Simulation summary

formula, case, method, remark, result
oxygen vacancy with incorporated nitrogen near the interface between amorphous Al2O3 and the amorphous InGa3Zn2O8 beneath it, "within non-crystalline InGa3Zn2O8, 0.3 Å from interface no. 1", r2SCAN, one site in one model; the glass itself may hold the carrier; a nearby site is lower; a lower state of another sort isn't counted; includes a wider rearrangement of the stack; the same calculation in HSE06 missed its lab check, (+4/+3) charge transition level above the VBM of amorphous InGa3Zn2O8 0.50 eV; (+3/+2) charge transition level above the VBM of amorphous InGa3Zn2O8 0.98 eV
oxygen vacancy with incorporated nitrogen near the interface between amorphous HfO2 and the amorphous InGa3Zn2O8 beneath it, "within non-crystalline HfO2, 0.2 Å from interface no. 1", r2SCAN, one site in one model; one charge is only metastable; the glass itself may hold the carrier; includes a wider rearrangement of the stack; the same calculation in HSE06 missed its lab check, (+3/+2) charge transition level above the VBM of amorphous InGa3Zn2O8 2.03 eV; (+2/-1) charge transition level above the VBM of amorphous InGa3Zn2O8 2.05 eV